Computed values

DFT-PBEsol predicts that an antimony-for-tellurium substitution in Cd5S2Se2Te (Cm) (1-in-4 replacement) (remark: doubtful: it relaxed to a cell whose proportions differ from the given one's by over 8%) has a substitution energy of 1.5 eV.